Crystal	System	Theory	Remark	Conversion reaction energy [eV]
bare wurtzite ZnO(10-10)	reaction Zn* + Al(CH3)3(g) → [1 Al in Zn's place, with 1 CH3 adsorbed]* + Zn(CH3)2(g) at a top Zn atom (originally bonded to 3 O), 1.34 nm² cell	RPBE//r2SCAN+rVV10	not checked against measurements	-2.57